Simulation summary

Task: estimate the PET-MAD-S 1.6 (machine-learned potential) result for PbSn$_4$S$_5$ [R$\bar{3}$m].
Answer: shear modulus (Hill average) 27.21 GPa, Young's modulus (Hill average) 70.08 GPa, elastic constant C11 90.73 GPa, elastic constant C12 31.25 GPa, elastic constant C13 44.10 GPa and elastic constant C33 75.60 GPa

Q: What does r2SCAN give for V5Se2 [I4/mmm] (+3% shear strain between [100] and [001])?
A: The density of states within about 0.2 eV of the Fermi level is 0.824 states/eV per atom.

Q: What does PBEsol+D3 give for Cu2CdSiS2Se2 [C2]?
A: The energy of formation is -0.49 eV per atom.

Q: What does PET-MAD-S 1.6 (machine-learned potential) give for ScAg$_5$ [C2/m]?
A: The lowest optical phonon at the zone centre (negative if imaginary) is 83.53 cm⁻¹.